Crystal	Symmetry	System	Method	Remark	Result
α-Al2O3	-	point defect Cd_Al, μ_tot(q = +1) = 2 μB, μ_tot(q = 0) = 1 μB	HISS	such values missed their lab check	relaxation energy (charge +1, from the geometry of charge 0) 0.94 eV; Huang Rhys factor (charge +1, from the geometry of charge 0) 20; effective phonon energy (charge +1, along the +1/0 configuration coordinate) 33 meV; relaxation energy (charge 0, from the geometry of charge +1) 1.03 eV; Huang Rhys factor (charge 0, from the geometry of charge +1) 22; effective phonon energy (charge 0, along the +1/0 configuration coordinate) 34 meV
gaseous Hf2I8 in the saturated vapor over solid HfI4	-	chain-like C2/c structure with a 4-formula-unit primitive cell	PBE0-D4//rev-vdW-DF2	the same calculation in rev-vdW-DF2 missed its lab check on differences between like compounds; melting and decomposition are ignored; the crystal's vibrations may need more k-points	mole fraction (at the temperature where the vapor pressure is 1 Torr) 9.9e-08
non-crystalline Si3N4 with 4.3 surface NH2 and 4.3 surface NH per square nanometer	-	reaction N-H* + Ru(EtCp)2 → N-Ru(EtCp)* + EtCpH (Ru(EtCp)2 = bis(ethylcyclopentadienyl)ruthenium) at a full inhibitor layer of butanoic acid (bound by nPrCOOH + NH2* → C4H7O2* + NH3; 4.3 per nm²), less one molecule per cell,, 1.16 nm² periodic slab model	optB88-vdW//r²SCAN+rVV10	not checked against measurements; an unconfirmed saddle; its edge-sharing tetrahedra may be unusually reactive; one patch of a glass that a learned potential made; the slab has a lower form	transition-state energy (relative to the separated reactants) 2.90 eV; activation barrier (from the adsorbed state) 3.91 eV; shift of the transition-state energy by the inhibitor (inhibited less uninhibited surface, each at its best site) 1.60 eV
zinc blende Si0.5Ge0.5	-	point defect N_Si, alloy with ordered site occupancies, energetically preferred defect structure taken separately for each charge	DD-r²SCAN	not checked against measurements	relaxation volume (charge 0) -20.2 Å³; slope of the formation energy with tensile biaxial strain in the (001) plane (charge 0) 142 meV/%; slope of the formation energy with tensile strain under uniaxial stress along [110] (charge 0) 68 meV/%
loss of one Br atom from adsorbed ScBr2 to the Al/Sc-terminated Al3Sc(111) surface, leaving ScBr* and Br*	-	-	rev-vdW-DF2	-	Sc-Br distance in the transition state (breaking bond) 4.42 Å; magnitude of the transition state's imaginary frequency (rigid slab) 38 cm-1; net Bader charge on the adsorbate in the transition state -0.12 e; zero-point correction to the forward barrier -0.01 eV
otherwise hydrogen-terminated Ge(110) surface	-	reaction GeH3CH3(g) → GeH2CH3* + H* (dissociative adsorption) at two bonded surface atoms (bare Ge and bare Ge), 1.36 nm² simulation cell	transition-state theory on RPBE//r²SCAN+rVV10	r2SCAN+rVV10 missed its lab check on barriers	log10 of the rate of crossing the barrier in s⁻¹ (from the gas at 1 Torr, per free site, 300 °C) -7.4; log10 of the rate of crossing the barrier in s⁻¹ (from the gas at 1 Torr, per free site, 400 °C) -6.0; log10 of the rate of crossing the barrier in s⁻¹ (from the gas at 1 Torr, per free site, 500 °C) -5.0
antipolar orthorhombic (Pbca) Hf0.5Zr0.5O2 with La on 6.25% of the cation sites and compensating vacancies on 1.56% of the O sites	-	clamped to the polar phase's (001) plane at 0% biaxial strain, in its own lowest orientation, one quasi-random Hf15Zr15La2O63 cell	HSE06 on r²SCAN+rVV10 geometries	not checked against measurements	highest filled level relative to the polar Pca21 film's (aligned at the anions) -0.05 eV; lowest empty level relative to the polar Pca21 film's (aligned at the anions) 0.08 eV
amorphous oxide of In and Ga in the atomic ratio 3:1	-	O atom (bonded to 2 In and 1 Ga; to 3 In and 1 Ga without the defect; 3.48 Å from the defect) at an O vacancy (charge +2; the missing O was bonded to 2 In and 1 Ga; nearest metals In at 2.5 Å, In at 2.6 Å, Ga at 2.9 Å, Ga at 3.1 Å and In at 3.5 Å)	HSE06 on r²SCAN geometries	such values missed their lab check; a learned potential made the glass	quadrupole coupling C_Q of ¹⁷O 4.79 MHz
the gas-phase dissociative ionization e⁻ + Hf(OH)2 → Hf(OH) + OH⁺ + 2 e⁻	-	-	r²SCAN-D4//ωB97X-D3(BJ)	not checked against measurements	thermochemical threshold energy at 0 K 18.35 eV
glassy InGaZnO4	-	In atom (bonded to 4 O and 1 H; to 5 O without the defect; 1.88 Å from the defect) at interstitial H (charge -1; as H on metal; nearest metals Ga at 1.8 Å, In at 1.9 Å, Ga at 2.7 Å, Zn at 3.0 Å and In at 3.1 Å)	HSE06 on r²SCAN geometries	such values missed their lab check, which had only other elements; a learned potential made the glass; usually not the lowest form at this charge	quadrupole coupling C_Q of ¹¹⁵In -216 MHz
the reaction Ni(CH2CHCH2)Cp(g) + 2 SiH4(g) → NiSi2(s) + 4 C2H2(g) + 5 H2(g)	-	-	r²SCAN+rVV10//rev-vdW-DF2	this method missed its lab check, putting depositions too far uphill	electronic reaction energy 7.30 eV; reaction free energy with each gas at 1 bar (200 °C) 2.77 eV; reaction free energy with each gas at 1 bar (300 °C) 1.95 eV; reaction free energy with each gas at 1 bar (400 °C) 1.12 eV
wurtzite AlN with 16.7% La on the cation sublattice	-	(0001) film, -3% biaxial strain, one Al40La8N48 SQS	LDA	not checked against measurements	lattice constant a 3.128 Å; lattice constant c 5.259 Å
amorphous SiO2 film surface with an areal OH density of 4.1/nm²	-	reaction O-H* + HfCp2Cl2 → O-Hf(C5H5)Cl2* + CpH (HfCp2Cl2 = dichlorobis(cyclopentadienyl)hafnium) at a full inhibitor layer of bis(dimethylamino)dimethylsilane (bound by SiMe2(NMe2)2 + H* → SiC4H12N* + C2H7N; 2.1 per nm²), less one molecule per cell,, 1.45 nm² periodic slab model	ωB97M-V//r²SCAN+rVV10	not checked against measurements; one patch of a glass that a learned potential made; the reference layer relaxed to a lower form; the slab has a lower form	transition-state energy (relative to the separated reactants) 0.61 eV; activation barrier (from the adsorbed state) 1.59 eV; shift of the transition-state energy by the inhibitor (inhibited less uninhibited surface, each at its best site) 0.42 eV; reaction energy (from the separated reactants to the adsorbed products) -0.97 eV; reaction energy (from the separated reactants to the separated products) -0.49 eV
amorphous oxide with a metal composition of In:Ga:Zn = 1:4:1	-	O atom (neighbours Ga at 1.85 Å (which has 5 O), Ga at 1.93 Å (6 O), In at 2.31 Å (5 O); 2.59 Å from the defect) at interstitial H (charge -1; as H on metal; nearest metals In at 1.9 Å, In at 2.0 Å, Zn at 2.8 Å, In at 2.9 Å and Ga at 3.2 Å)	LAK ΔSCF on r²SCAN geometries	not checked against measurements; a learned potential made the glass; usually not the lowest form at this charge; without the cell's charged background, about 0.2 eV higher per unit of positive charge	core-level O 1s binding-energy shift (relative to its element's mean in the defect-free film) -1.07 eV
the reaction BHCl* → BH* + Cl* on Ni(111)	-	-	harmonic transition-state theory on r²SCAN+rVV10//rev-vdW-DF2	the same calculation in rev-vdW-DF2 missed its lab check on barriers; the saddle has no imaginary mode on a rigid slab	log10 of the forward rate constant in s⁻¹ (200 °C) 8.2; log10 of the forward rate constant in s⁻¹ (300 °C) 9.0; log10 of the forward rate constant in s⁻¹ (400 °C) 9.5; log10 of the backward rate constant in s⁻¹ (300 °C, per site at unit coverages) 5.5
the gas-phase dissociative electron attachment e⁻ + PtCp(OH) → PtCp⁻ + OH	-	-	PBE0-D3(BJ)//ωB97X-D3(BJ)	not checked against measurements	thermochemical threshold energy at 0 K 2.28 eV
Si adatom on Si/Ti-terminated C54 TiSi2(100)	-	ideal cut, with a the shortest axis and c the longest	RPBE + transition-state theory with r²SCAN vibrations	the same calculation in r2SCAN missed its lab check on pure metals' adatoms; a lower path may exist; this ideal face wouldn't be stable in equilibrium; the path runs obliquely to this direction	log10 of the defect's own diffusion coefficient in cm²/s at 300 °C (across [0-11]) -11.8
O vacancy in the near-interface region of SiO2 on polar-face 4H-SiC	-	0.7 Å into the amorphous SiO2 from interface 2, the C face, (000-1), of 4H-SiC against SiO2, at a site bonded to 1 C + 1 Si	HSE	one site in one model; one charge is only metastable; this method missed its lab check; includes rebonding	vertical level above valence band of 4H-SiC (charge -1 to 0) 2.34 eV; relaxation energy after the vertical transition (charge -1 to 0) 1.63 eV; mass-weighted displacement ΔQ between the charge states (0/-1) 5.2 amu^½ Å
AlRu	Pm-3m	substrate-free layer, 0.75 nm thick, parallel to the (100) plane, 5 atomic planes, Al termination on each side, ordered H adsorption on the top surface at 5.6 atoms nm⁻², [010] transport at 300 K	RPBE on rescaled r²SCAN geometries	not checked against measurements	ballistic conductance per width (Fermi level shifted by -0.2 eV) 7.80 G₀/nm; ballistic conductance per width (Fermi level shifted by -0.1 eV) 5.70 G₀/nm; ballistic conductance per width (Fermi level shifted by +0.1 eV) 4.28 G₀/nm; ballistic conductance per width (Fermi level shifted by +0.2 eV) 4.14 G₀/nm
removal of one hydrogen atom from an isolated SiH3(OAc) molecule to leave SiH2(OAc)	-	-	B2GP-PLYP-D3(BJ)//ωB97X-D3(BJ)	not checked against measurements	bond dissociation energy at 0 K 3.89 eV
CH3NC(C)O(a) → CH3NCO(a) + C(a) on the ruthenium (10-11) surface	-	-	harmonic transition-state theory on rev-vdW-DF2	this method missed its lab check on barriers	log10 of the forward rate constant in s⁻¹ (200 °C) 6.9; log10 of the forward rate constant in s⁻¹ (300 °C) 8.0; log10 of the forward rate constant in s⁻¹ (400 °C) 8.8; log10 of the backward rate constant in s⁻¹ (300 °C, per site at unit coverages) 1.5
CoSi2	Fm-3m	substrate-free layer, 1.23 nm thick, parallel to the (111) plane, slab of 12 atomic layers cleaved to leave Si 0.77 Å above the underlying Co plane on each face, upper face carrying an ordered array of 8.2 H adatoms per nm²	r²SCAN	-	relaxed interlayer spacing (layers 1 and 2 from the top) 0.466 Å; relaxed interlayer spacing (layers 2 and 3 from the top) 0.892 Å; relaxed interlayer spacing (layers 3 and 4 from the top) 1.504 Å
amorphous oxide with a metal composition of In:Ga:Zn = 2:1:2	-	O atom (bonded to 2 In and 2 Zn; 2.99 Å from the defect) at an O vacancy holding one H (charge +1; as H on metal; the missing O was bonded to 1 In, 1 Ga and 1 Zn; nearest metals Ga at 1.8 Å, Zn at 1.9 Å, In at 2.2 Å, In at 3.5 Å and Ga at 3.5 Å)	r²SCAN	not checked against measurements; a learned potential made the glass; without the cell's charged background, about 0.2 eV higher per unit of positive charge; with the core hole its sign may differ	initial-state O 1s binding-energy shift (relative to its element's mean in the defect-free film) 0.00 eV; initial-state O 1s binding-energy shift (relative to the same atom without the defect) 0.27 eV
amorphous In-Zn oxide (In:Zn = 1:3)	-	O atom (bonded to 2 In and 2 Zn; 2.75 Å from the defect) at an O vacancy (charge +2; the missing O was bonded to 2 In and 1 Zn; nearest metals In at 2.3 Å, Zn at 2.3 Å, In at 2.7 Å, Zn at 2.8 Å and Zn at 2.9 Å)	r²SCAN	not checked against measurements; a learned potential made the glass; without the cell's charged background, about 0.2 eV higher per unit of positive charge; with the core hole its sign may differ	initial-state O 1s binding-energy shift (relative to its element's mean in the defect-free film) 0.10 eV; initial-state O 1s binding-energy shift (relative to the same atom without the defect) 0.20 eV